Calculations on the reaction O-H* + Hf(MeCp)2Me(OMe) → O-Hf(MeCp)2(OMe)* + CH4 (Hf(MeCp)2Me(OMe) = methoxo(methyl)bis(methylcyclopentadienyl)hafnium) on amorphous Al2O3 with 7.2 OH per nm² (2.22 nm² cell, gas at 10 Pa) with transition-state theory on HSE06-D3(BJ)//r2SCAN+rVV10 (remark: r2SCAN+rVV10 missed its lab check on sticking probabilities; includes a rearrangement of the surface; one patch of a glass that a learned potential made; the slab has a lower form) yield an Arrhenius activation energy referenced to the adsorbed state at 250 °C of 0.60 eV and a base-10 logarithm of the unimolecular rate constant from the adsorbed state in s⁻¹ at 250 °C of 7.5. Calculations on Bi on the In site in In1 P1 (charge q = 0, n_def = 1×10²⁰ cm⁻³) with HSE06 (partly with r2SCAN force constants) + T-matrix and Boltzmann transport (remark: the same calculation in r2SCAN missed its lab check; from a small supercell, whose images affect the defect strongly) yield a κ_L reduction at room temperature of 70 % and a thermal resistivity increment ΔW (300 K) of 32 m K/kW. Calculations on a Ga atom (bonded to 4 As at 2.46 Å; 6.4 Å into the Al0.25Ga0.75As from the interface) in a stack of epitaxial Al0.25Ga0.75As on GaAs(001) with no misfit strain relaxation with r2SCAN ΔSCF on HSE06 geometries (remark: atoms' shifts narrowly missed their lab check; one small model of the interface; the alloy is an ordered stand-in; includes this model's interface dipole) yield a ΔE_B(Ga 2p) referenced to the average line position inside the GaAs of 0.04 eV. With r2SCAN+rVV10, we obtain for AlMeCl2 adsorbed on Si(100)-(2×1), with one OH and one H on each dimer, and every OH on the same side of the row (molecularly adsorbed at 0.85 per nm²) (remark: some Bader basins are ill defined) a Q_Bader(adsorbate), net of 0.02 e. Calculations on SiBrI3* → SiI3* + Br* on the Si-terminated Mo3Si(110) surface with optB88-vdW//rev-vdW-DF2 (remark: not checked against measurements) yield a reaction energy for separately adsorbed reactants and products of -0.38 eV. Calculations on gaseous triaz (name: the neutral radical of the 1,3-diisopropyltriazenido ligand) with B2GP-PLYP-D3(BJ)//ωB97X-D3(BJ) (remark: not checked against measurements) yield a first vertical ionization energy of 7.96 eV, an EA_vert of 1.40 eV and an anion VDE of 2.46 eV. With r2SCAN meta-GGA, we obtain for the O-site N dopant in a-Ga2O3 (at an O position whose bonds to Ga were 1.86, 1.94, 2.05 and 2.08 Å long before the defect was created) (remark: a learned potential made the glass; not checked against measurements, and a related check on crystals missed; a single hole may be bound too weakly; one site in one model) a charge-state transition level (+/0) under the CBM of 1.04 eV, a charge-state transition level (0/-) under the CBM of 1.24 eV, a charge-state transition level (+/0) referenced to the VBM of 1.42 eV and a charge-state transition level (0/-) referenced to the VBM of 1.22 eV. With optB88-vdW//PBE0-D3(BJ), we obtain for the gas-phase reaction PtF2 → PtF + F (remark: not checked against measurements; spin-orbit coupling is treated only roughly) a molar enthalpy of reaction at 298 K of 479.4 kJ/mol. With harmonic transition-state theory on optB88-vdW//rev-vdW-DF2, we obtain for the decomposition of CH3CH2OH* to CH3CHOH* + H* on the (0001) surface of ruthenium precovered with ethylbenzene at 1.3 molecules per square nanometer (1.59 nm² cell, PhEt: ethylbenzene) (remark: the same calculation in rev-vdW-DF2 missed its lab check on clean surfaces' barriers) a log10(k_1/s⁻¹), forward step, T = 200 °C of 4.3, a log10(k_1/s⁻¹), forward step, T = 300 °C of 5.7, a log10(k_1/s⁻¹), forward step, T = 400 °C of 6.8 and a log10 of the backward rate constant in site⁻¹ s⁻¹ at 300 °C and unit coverages of 5.1. With rev-vdW-DF2, we obtain for the elementary step Ru(OH)* + H* → Ru* + H2O* on RuAl(100) with Al termination (remark: this method missed its lab check; a lower path, on which other bonds change too, may exist) an activation barrier from reactants adsorbed at infinite separation of 1.21 eV. With r2SCAN meta-GGA, we obtain for Al on Rh's site paired with one Rh vacancy in RhAl in Pm-3m (remark: this method missed its lab check on diffusion in compounds) a barrier height for migration of 3.67 eV and an activation energy for diffusion (formation + migration), stoichiometric crystal at 300 °C of 7.39 eV. With HSE06 hybrid DFT, we obtain for Mg on the Zr site in monoclinic ZrO2 (lowest-energy configuration for each charge state) (remark: not checked against measurements) an E_f(strained) − E_f(unstrained) for q = -2 at E_F = E_VBM, hydrostatic ΔV/V_0 = -1.5% of 30 meV, an E_f(strained) − E_f(unstrained) for q = -2 at E_F = E_VBM, hydrostatic ΔV/V_0 = +1.5% of -2 meV, a change in defect formation energy at -2% biaxial strain in the (001) plane for charge state -2, with the Fermi level at the VBM of 195 meV, a change in defect formation energy at +2% biaxial strain in the (001) plane for charge state -2, with the Fermi level at the VBM of -125 meV, a change in defect formation energy at -1% strain under uniaxial stress along [100], charge state -2, Fermi level at the VBM of 76 meV and a change in defect formation energy at +1% strain under uniaxial stress along [100], charge state -2, Fermi level at the VBM of -74 meV. Calculations on C on N's site next to interstitial H in β-Si3N4 in P63/m (charge -1, spin 1/2, on the N site with 3 Si at a mean 1.74 Å, about Cs symmetry, nucleus: C with 1 H at 1.11 Å and 3 Si at 1.82 Å, part of the defect, 3.66 Å from the atom with the most spin) with PBEsol on HSE06 geometries (remark: this charge is never the stable one) yield a ¹³C isotropic hyperfine parameter a_iso of -0.10 MHz, a b(¹³C) (where A∥ = a + 2b) of 0.41 MHz and a net spin within the atom's Voronoi cell of 0.020 electrons. Calculations on the gas-phase ion-pair formation e⁻ + i-C3F7OCH3 → CH3OCFCF3⁺ + CF3⁻ + e⁻ (parent molecule: heptafluoroisopropyl methyl ether) with PBE0-D3(BJ)//ωB97X-D3(BJ) (remark: not checked against measurements) yield a reaction threshold energy from thermochemistry at 0 K of 9.52 eV. Calculations on interstitial H complexed with Ga on the Si site in quartz (SiO2) in #154 (charge -1, spin 1/2, about C1 symmetry, nucleus: O with 1 Si at 1.57 Å and 1 Ga at 1.82 Å, 1.82 Å from the atom with the most spin) with r2SCAN on HSE06 geometries (remark: this charge is never the stable one; in a test radical the isotropic part was over 25% off the all-electron value) yield an isotropic ¹⁷O HFCC of -95.4 MHz and an axial component of the ¹⁷O hyperfine tensor, (A∥ − A_iso)/2 of -10.7 MHz. Calculations on a silicon dangling bond back-bonded to three nitrogen atoms near the interface of Si3N4 on polar Al0.25Ga0.75N faces (5.1 Å into the amorphous Si3N4 from interface 2, the N face, (000-1), of Al0.25Ga0.75N against Si3N4, total charge 0, reaction: Si• + H2 → Si-H + H) with LC-ωPBE + transition-state theory with a kT/h prefactor (remark: one path at one site in one model; not checked against measurements) yield a log10(k_f/s⁻¹) with zero-point energy correction at 125 °C of 9.0, a log10(k_f/s⁻¹) with zero-point energy correction at 400 °C of 10.8, a base-10 logarithm of the reverse rate constant (s⁻¹) including zero-point energy at 125 °C of 10.5 and a base-10 logarithm of the reverse rate constant (s⁻¹) including zero-point energy at 400 °C of 11.7. With rev-vdW-DF2//r2SCAN+rVV10, we obtain for the reaction Br(g) → Br(surface) on NiAl(110) + 4.3 Br/nm² (adsorbed on the bare surface) (surface unit cell of 0.92 nm²) (remark: r2SCAN+rVV10 missed its lab check) an avg. reaction energy, zero to current coverage of -2.94 eV. Calculations on the dissociation of adsorbed SiCl3CH2CHCH2 into adsorbed CH2CHCH2 and SiCl3 on the Si-terminated CoSi2(111) surface with harmonic transition-state theory on optB88-vdW//rev-vdW-DF2 (remark: the same calculation in rev-vdW-DF2 missed its lab check on barriers) yield a log10(k_1/s⁻¹), forward step, T = 200 °C of -1.5, a log10(k_1/s⁻¹), forward step, T = 300 °C of 1.2, a log10(k_1/s⁻¹), forward step, T = 400 °C of 3.1, a log10 of the backward rate constant in site⁻¹ s⁻¹ at 300 °C and unit coverages of -4.6 and a log10 of the probability of reaction per surface impingement from the gas at 300 °C of -12.1. Calculations on the gas-phase insertion Si(CH3)3(N(CH3)2) + SiH2 → CH3N(CH3)Si(CH3)2SiH2CH3 with transition-state theory with Eckart tunneling on ωB97M-V//ωB97X-D3(BJ) (remark: this method missed its lab check on rates; may be far slower at low pressure) yield a log₁₀ of the rate coefficient in cm³ molecule⁻¹ s⁻¹ at 100 °C in the high-pressure limit of -19.7, a log₁₀ of the rate coefficient in cm³ molecule⁻¹ s⁻¹ at 200 °C in the high-pressure limit of -18.8, a log₁₀ of the rate coefficient in cm³ molecule⁻¹ s⁻¹ at 300 °C in the high-pressure limit of -18.1 and a log₁₀ of the rate coefficient in cm³ molecule⁻¹ s⁻¹ at 400 °C in the high-pressure limit of -17.6. Calculations on the gas-phase dissociative electron attachment e⁻ + MeSO3H → CH2SO2OH⁻ + H (parent molecule: methanesulfonic acid) with PBE0-D3(BJ)//ωB97X-D3(BJ) (remark: not checked against measurements) yield a reaction threshold energy from thermochemistry at 0 K of 2.07 eV. Calculations on an excess Mo atom in non-crystalline Ga2O3 (charge q = +3, E_F − E_VBM = E_g/2, mean of the per-cell minimum-energy sites) with DD-PBE0 on r2SCAN geometries (remark: not checked against measurements; a learned potential made the glass; an electronic state is unsure) yield a solution energy relative to an isolated Mo atom of -8.36 eV. Calculations on CHNH* on γ-TiAl(110) with Al termination with rev-vdW-DF2 (remark: this method missed its lab check) yield a formation energy referenced to gas-phase CH4, NH3 and H2 of 0.92 eV. Calculations on the first transition state in the aqueous oxidation of the Ge-Si bond of GeH2(SiH3)-SiH3 (a cluster model of SiGe) by HO2⁻ (6 further explicit waters, etchant at 1 mol/L, multistep oxidation; at this point: Si-O forms) with B3LYP-D4/C-PCM yield a d(Ge–Si) for the bond to the leaving group of 2.387 Å and a magnitude of the imaginary wavenumber of 44 cm⁻¹. Calculations on the gas-phase ion-pair formation e⁻ + AlH3(NMe3) → AlH3⁻ + NMe3⁺ + e⁻ with B2GP-PLYP-D3(BJ)//ωB97X-D3(BJ) (remark: not checked against measurements) yield a reaction threshold energy from thermochemistry at 0 K of 8.81 eV. With RPBE ΔSCF on r2SCAN+rVV10 geometries, we obtain for a surface Ti atom (bonded to 5 N, and to Cl of the adsorbate; 0.1 Å below the adsorbate-free surface's top heavy atom; one of 2 alike) beside the adsorbed product of the step HfCl3* → HfCl2* + Cl* (earlier: HfCl4 dissociates at its bond to Cl) on clean (100)-oriented TiN surface (at a coverage of 0.86/nm²) (remark: its lab check passed, but had no case like this; its calibration, in a metal, may not carry over; the product may have lower forms) a Ti 2p3/2 BE (vs. E_F, one-point calibration to experiment) of 454.79 eV. Calculations on a Ga atom (bonded to 4 O; 2.50 Å from the defect) at interstitial H (charge +1; as a hydroxyl; nearest metals Ga at 2.3 Å, Zn at 2.4 Å, Ga at 2.5 Å, Zn at 2.7 Å and Ga at 2.9 Å) in amorphous 1:2:1 indium-gallium-zinc oxide with r2SCAN meta-GGA (remark: such values missed their lab check; a learned potential made the glass; the sign means little, as η is near 1) yield a ⁷¹Ga quadrupole coupling constant (C_Q) of 7.2 MHz and an EFG asymmetry parameter η of 0.94. With rev-vdW-DF2, we obtain for Ta2/MoS2 monolayer, freestanding, with 1 in 16 top S atoms vacant (most favorable adsorption geometry found, cluster unreacted with the surface) (remark: the same calculation in r2SCAN+rVV10 missed its lab check; rests on an intact structure that is metastable against reacting with the surface; the program warned about an electronic state; the flat form isn't level) a formation energy per metal atom (reference: bulk metal) of 2.47 eV and a binding energy per atom relative to free atoms (positive = bound) of 5.79 eV. Calculations on Si on the Ga site in Ga1 Sb1 (chemical potentials referenced to the elemental phases) with HSE06 hybrid DFT (remark: an unsure finite-size correction; not checked against measurements) yield a defect formation energy with E_F halfway between the VBM and CBM of 1.19 eV, a stable charge state q at midgap E_F of 1 e and a formation energy E_f of the defect with charge +1 for a Fermi level at the top of the valence band of 0.75 eV. With r2SCAN meta-GGA, we obtain for an extra Rh atom in amorphous TaN (relaxed from the largest voids, mean over sites) (remark: not checked against measurements; a learned potential made the glass) a solution energy relative to bulk Rh of 0.38 eV. Calculations on CaMo6S8 in R-3 (r2SCAN structure) with PBEsol + Boltzmann transport with a constant mean free path (remark: the same calculation in r2SCAN missed its lab check) yield an apparent Hall density at T = 295 K based on the magnitude of the average R_H of 1.22 ×10²² cm⁻³ and a μ_H(295 K) per nm of mean free path of 1.49 cm²/(V s). With optB88-vdW//rev-vdW-DF2, we obtain for CH3CH2CH2CH3/HfSi(210) (Si termination, lattice parameters b < c < a) (remark: the same calculation in rev-vdW-DF2 missed its lab check on binding energies) a G_ads (harmonic), 10 Pa, 200 °C of 0.55 eV, a G_ads (harmonic), 10 Pa, 300 °C of 0.78 eV and a G_ads (harmonic), 10 Pa, 400 °C of 1.01 eV. With harmonic transition-state theory on RPBE//rev-vdW-DF2, we obtain for the bond-breaking step that turns adsorbed SiClI2 into adsorbed SiClI plus iodine adatom on Co/Si-terminated CoSi(100) a log10(k_1/s⁻¹), forward step, T = 200 °C of 10.3, a log10(k_1/s⁻¹), forward step, T = 300 °C of 10.7, a log10(k_1/s⁻¹), forward step, T = 400 °C of 11.0 and a log10 of the backward rate constant in site⁻¹ s⁻¹ at 300 °C and unit coverages of 10.9.